r²SCAN+rVV10 gives monoclinic Ta$_2$SiO$_7$ (C2) a mass density of 6.89 g cm⁻³ and a decomposition energy (negative if stable) of 13 meV/atom.
r²SCAN+U predicts that triclinic Fe$_3$GaO$_4$F$_4$ (P1) has a bulk modulus of 151 GPa.
r2SCAN meta-GGA predicts that the (201) face of tetragonal Mo-Co compound MoCo (P4/mmm) has a WF of 4.51 eV.
r2SCAN meta-GGA gives ScMnB3C (Pbam) a bulk modulus of 231 GPa.